DFT results

Crystal, Symmetry, Method, Result
ReRb2Br5Cl, I4mm, r2SCAN+rVV10, energy above the ground-state hull 3 meV atom⁻¹; E_coh 3.34 eV per atom; crystallographic density D_x 4.76 g/cm^3; formation energy per atom including spin-orbit coupling -1.285 eV per atom
Sn2In3Mg2, P-1, r2SCAN meta-GGA, volume-normalised absorption cross-section of a small spherical particle in water over 400–700 nm 4.7 μm²/μm³; volume-normalised absorption cross-section of a small spherical particle in water over 700–1350 nm 1.4 μm²/μm³
RhCu3Al4, P4/mmm, r2SCAN meta-GGA, N_4d(E_F) of Rh in states/(eV·Rh atom) 0.82; N_3d(E_F) of Cu in states/(eV·Cu atom) 0.067; N_3p(E_F) of Al in states/(eV·Al atom) 0.21
VCaLiF6, P312, r2SCAN+U, energy above the ground-state hull 0.0 meV atom⁻¹; crystallographic density D_x 3.16 g/cm^3
NiAgCsCl6, P312, r2SCAN+U+rVV10, net spin moment 0.00 μB per atom
ordered Zr0.5Ti1.5Co, Cmcm, r2SCAN meta-GGA, second-order elastic constant C11 220 GPa; second-order elastic constant C12 134 GPa; second-order elastic constant C13 87.2 GPa; second-order elastic constant C22 203 GPa; second-order elastic constant C23 74.5 GPa; second-order elastic constant C33 257 GPa
Mn2NiRhN, P4/mmm, r2SCAN meta-GGA, optical reflectivity R at 450 nm 50 %; optical reflectivity R at 550 nm 58 %; optical reflectivity R at 633 nm 54 %; optical reflectivity R at 650 nm 54 %
Rh2NiTe4, C2/m, r2SCAN meta-GGA, "plasma energy ħω_p 2.74 eV; r.m.s. Fermi speed 4.56 ×10⁵ m/s; figure of merit ρ_0λ 32.6 ×10⁻¹⁶ Ω m²; plasma frequency along the direction where it is lowest 2.33 eV; ω_p,max 3.37 eV; product of bulk resistivity and mean free path (ρ_0λ) along the optimal axis 22.1 ×10⁻¹⁶ Ω m²"
AuKFrSb, P21/m, r2SCAN+rVV10, electron effective mass along [010] 0.22 m_0; m_e*[100] 0.43 m_0; out-of-plane (⊥ ab) electron effective mass m* 1.1 m_0
Mn6LaGe6, Amm2, r2SCAN meta-GGA, N_5d(E_F) of La in states/(eV·La atom) 0.49; N_4f(E_F) of La in states/(eV·La atom) 0.061; N_3d(E_F) of Mn in states/(eV·Mn atom) 0.43; N_4s(E_F) of Ge in states/(eV·Ge atom) 0.028; N_4p(E_F) of Ge in states/(eV·Ge atom) 0.16
CaMgPt2Si2, P-3m1, r2SCAN meta-GGA, Re(ε) at 633 nm -4.6; dielectric loss factor ε″ at 633 nm wavelength 8.6
PaCaAsO2, I4mm, r2SCAN meta-GGA, As quadrupolar coupling magnitude 28.3 MHz; maximum arsenic nuclear quadrupole resonance (NQR) frequency 14.1 MHz; V_zz at the O nucleus -2.00 ×10²¹ V/m²; EFG asymmetry (O) 0.20; O quadrupolar coupling magnitude 1.24 MHz; maximum oxygen nuclear quadrupole resonance (NQR) frequency 0.369 MHz
AlCu2PtSc4, R-3m, r2SCAN meta-GGA, N_3d(E_F) of Sc in states/(eV·Sc atom) 0.88; N_5d(E_F) of Pt in states/(eV·Pt atom) 0.13; N_3d(E_F) of Cu in states/(eV·Cu atom) 0.13; N_3p(E_F) of Al in states/(eV·Al atom) 0.38
Al2CuMn, P4/mmm, r2SCAN meta-GGA, volume-normalised absorption cross-section of a small spherical particle in water over 400–700 nm 13 μm²/μm³; volume-normalised absorption cross-section of a small spherical particle in water over 700–1350 nm 4.5 μm²/μm³
GaNiY2, P4/mmm, r2SCAN meta-GGA, "CIELAB lightness L* 75; CIELAB a* (+ red, − green) 1; color parameter b* 4; chroma in the CIE L*a*b* colour space 4"
SnNiCa, P4/nmm, r2SCAN meta-GGA, volume per atom 22.4 Å³/atom
Rb2DyBiSe4, P2/m, r2SCAN+rVV10, electron effective mass along [010] 0.20 m_0; m_n* at 8° to the bc-plane normal 0.44 m_0; electron effective mass m_e* at 8° from c 1.5 m_0
PbCs2As2S6, P-3m1, HSE06 hybrid DFT, calculated minimum direct energy gap 0.41 eV; calculated E_gap with SO coupling 0.43 eV; calculated lowest direct energy gap with spin–orbit effects 0.43 eV
Cs3Tl3VI8, R-3m, r2SCAN+U+rVV10, V_zz at the V nucleus -0.22 ×10²¹ V/m²; EFG asymmetry (V) 0.00; V quadrupolar coupling magnitude 0.275 MHz; maximum vanadium nuclear quadrupole resonance (NQR) frequency 0.059 MHz
VAlO3, Pnma, r2SCAN+U, magnetic polarization J 0.52 T
Mn2YCaO6, Pmc21, r2SCAN+U, average Bader charge of Ca 1.60 e; average Bader charge of Y 2.25 e; average Bader charge of Mn 1.90 e; average Bader charge of O -1.28 e
SnIrMg, F-43m, r2SCAN meta-GGA, calculated VBM–CBM gap 0.00 eV
VNiRbO4, R-3, r2SCAN+U, V_zz at the Rb nucleus -3.36 ×10²¹ V/m²; EFG asymmetry (Rb) 0.00; Rb quadrupolar coupling magnitude 10.9 MHz; maximum rubidium nuclear quadrupole resonance (NQR) frequency 5.43 MHz; V_zz at the Ni nucleus 0.37 ×10²¹ V/m²; EFG asymmetry (Ni) 0.00
RbHfSe2F, P21/m, r2SCAN+rVV10, Rb 4p orbital occupancy per atom 6.0; band center ε_4p − E_VBM of occupied Rb states -10.18 eV; Hf 5d orbital occupancy per atom 2.2; band center ε_5d − E_VBM of occupied Hf states -3.01 eV; Se 4p orbital occupancy per atom 4.8; band center ε_4p − E_VBM of occupied Se states -1.80 eV
CuSrSbS3, P21/m, r2SCAN shifted to the HSE06 gap, "calculated excess of the optical onset over the energy gap 0.57 eV; absorption threshold for vertical transitions at α = 10 μm⁻¹ 2.92 eV; linear absorption coefficient (direct transitions, 589 nm) 0.52 per μm; ideal solar cell efficiency for a 0.5 μm thick absorber with direct absorption only 14.5 %"
InScMnTe3, Pnma, r2SCAN+rVV10, minimum manganese–tellurium bond distance d_min 2.70 angstrom; minimum scandium–tellurium bond distance d_min 2.86 angstrom; minimum indium–tellurium bond distance d_min 3.22 angstrom
Zn4BaGe3, P4/mmm, r2SCAN meta-GGA, nearest-neighbour Ge–Ge distance 2.58 angstrom; minimum zinc–germanium bond distance d_min 2.60 angstrom; minimum barium–zinc bond distance d_min 3.42 angstrom
FeLuBa2O6, Fm-3m, HSE06 hybrid DFT, calculated VBM–CBM gap 2.26 eV
Ni2TaTeSe2, P21/m, r2SCAN+rVV10, Re(ε) at 633 nm 8.9; dielectric loss factor ε″ at 633 nm wavelength 11
Mn6CaAs4, P-6m2, r2SCAN meta-GGA, ρλ figure of merit along the worst transport axis 359 ×10⁻¹⁶ Ω m²; transport spin polarization 100 %
Pd3Au4Zn4, Immm, r2SCAN meta-GGA, N_4d(E_F) of Pd in states/(eV·Pd atom) 0.18; N_5d(E_F) of Au in states/(eV·Au atom) 0.069; N_3d(E_F) of Zn in states/(eV·Zn atom) 0.007
PdMgYb, Pnma, r2SCAN meta-GGA, optical reflectivity R at 450 nm 61 %; optical reflectivity R at 550 nm 67 %; optical reflectivity R at 633 nm 67 %; optical reflectivity R at 650 nm 68 %